First-principles data

With r²SCAN, we obtain for the (010) surface of Be2TeSe (space group Pna21) a surface energy of 0.42 J m-2.
Calculations on Ba4HfAs4 (space group P-43n, cubic) (temperature: 300) with r²SCAN+rVV10 yield a lattice thermal conductivity along the c axis at room temperature (BTE, r2SCAN) of 0.97 W/m·K.
With r²SCAN, we obtain for Mg2AgB3 (space group Cmcm, orthorhombic) a resistivity ρ at 300 K of 9.8 μΩ cm.
With r²SCAN, we obtain for Y2InN (space group Cmcm, orthorhombic) (remark: the magnetic order is undecided) a maximum local magnetic moment of 0.09 Bohr magnetons, a saturation magnetization of 0.09 T and a magnitude of the spin polarization at the Fermi level of 4 %.